Computed values

When La3AgSn in C2/m is calculated with DFT-r2SCAN, the total magnetic moment per atom is 0.2 μB/atom.
We ran r²SCAN+U on SrNi(SeO4)2 in R-3 and found that its total magnetic moment per atom is 0.2 μB/atom.
We ran DFT-r2SCAN on SrFeRuGe2 in I-4m2 and found that its total magnetic moment per atom is 0.5 μB/atom.
We ran r²SCAN+U on SrLaCuSbO6 in Pc and found that its total magnetic moment per atom is 0.0 μB/atom.